Calculated properties

rhombohedral NaNO₃(0001) with a cubic Laves phase ScNi₂(111) overlayer was studied in r²SCAN+rVV10 with HSE06 band edges (remark: this method failed a lab check: a barrier's change between two metals on one substrate), where its n-type Schottky barrier height equals 0.86 eV and its p-type Schottky barrier height equals 4.28 eV.
tetragonal ZnSnAs₂(110) covered by tetragonal CuGaTe₂(110) was studied in r²SCAN+rVV10, where its interfacial work of separation equals 1.29 J/m^2, its shortest cross-interface distance d_min equals 2.33 Å and its interface dipole potential step equals -0.10 eV.